Computed values

Task: estimate the r2SCAN result for Ga2CdGeN4 (#121).
Answer: volume 12.2 Å³/atom